DFT results

When rhombohedral CdPt4 (R-3m) is calculated with r2SCAN, the mean atomic volume is 15.9 Å3/atom.
When orthorhombic Hf3N4Ta (Pmm2) is calculated with LDA, the average DOS within approximately ±0.2 eV of the Fermi level is 0.321 states/eV per atom.
Measurements on PbTiO3 (P4mm) find an electronic permittivity of 7 (300 K) and a refractive index of 2.6977 (at 589 nm). We ran PBEsol on orthorhombic lead(II) titanate (Imma) and found that its ε∞ (isotropic average) is 7.915 and its long-wavelength refractive index n∞ averaged over polarisation directions is 2.813.
When ZrIrPtNi (Pmmm) is calculated with PBEsol, the enthalpy of formation is -0.76 eV/atom.